| Crystal | Symmetry | Case | Functional | Remark | Result |
|---|---|---|---|---|---|
| BaCa3Se4 | P63/mmc | - | r2SCAN | - | calculated band gap 2.26 eV |
| SrMoF<sub>6</sub> | P312 | - | PET-OMat-S (machine-learned potential) | - | volume 17.9 Å³/atom |
| HfZr<sub>3</sub>Pd<sub>2</sub> | P4mm | pressurized to 2 GPa | MS-B86bl | - | volume 19.5 Å³/atom |
| RhClBr<sub>2</sub> | C2/m | - | HSE06+D3 | - | highest zone-centre vibration of the computed cell 311.7 cm⁻¹ |
| Cs<sub>2</sub>ZrBr<sub>5</sub>Cl | Cm | - | PBEsol | doubtful | hole mass (harmonic mean over directions) 1.252 m_e |
| In2GaBP4 | Pmm2 | on the lattice of In2GaBAs4 | LDA | - | calculated band gap 0.29 eV |
| KTaAs<sub>2</sub> | I-42d | - | vdW-DF2 | - | lowest optical phonon at the zone centre (negative if imaginary) 31.11 cm⁻¹ |
| Pb<sub>2</sub>SeTe | I-42d | - | PBEsol | - | volume 42.6 Å³/atom |
| TaNbCo3Cu | R3m | -1.5% biaxial strain in the (0001) plane | PBEsol | without LO-TO splitting | highest zone-center phonon 398 cm-1 |
| Ta<sub>2</sub>NbOs<sub>3</sub>Rh<sub>6</sub> | C2/m | - | LAK | - | density of states within about 0.4 eV of the Fermi level 0.636 states/eV per atom |
| Ag<sub>2</sub>SiSe<sub>3</sub> | P2<sub>1</sub>/c | uniaxially strained by -2.4% along [010] | PBEsol | - | lowest optical phonon at the zone centre (negative if imaginary) 27.20 cm⁻¹ |
| InGaAlN<sub>3</sub> | P3m1 | under biaxial strain of -3% in the (11-20) plane, other dimensions fixed | r2SCAN | - | mean distance to the nearest neighbour 1.899 Å; shortest distance from In to its first shell of neighbours 2.049 Å; longest distance from In to its first shell of neighbours 2.130 Å |